compound, system, functional, remark, result
aqueous [MoO2(C6H5O2)(OH)(H2O)], "distorted octahedral, singlet, ligand bound by 1 phenolic O and 1 phenolic OH, protonated at coordinated phenolic O; ligand, in any protonation state: catecholate", ωB97M-V/SMD//B3LYP-D4 with no outer waters, -, HOMO energy -8.433 eV; orbital energy of the possibly diffuse LUMO 0.033 eV; continuum solvation energy -129.3 kJ/mol; dipole moment μ 12.68 D
"OH-terminated α-cristobalite SiO₂(101), 4.9 single SiOH/nm²", "reaction O-Hf(OMe)3* + H2O → O-Hf(OH)(OMe)2* + MeOH (co-reactant's ligand exchange; following O-H* + Hf(OMe)4 → O-Hf(OMe)3* + MeOH; the grafted Hf is bonded to one O and one OH of the surface), surface supercell of 1.63 nm²", transition-state theory on HSE06-D3(BJ)//r2SCAN+rVV10, r2SCAN+rVV10 missed its lab check on barriers; the products lie above the transition state, "log10 k (s⁻¹) for barrier crossing from the adsorbed state, 100 °C 8.9; log10 k (s⁻¹) for barrier crossing from the adsorbed state, 200 °C 9.6; log10 k (s⁻¹) for barrier crossing from the adsorbed state, 300 °C 10.1; log10 k (s⁻¹) for barrier crossing from the adsorbed state, 400 °C 10.4"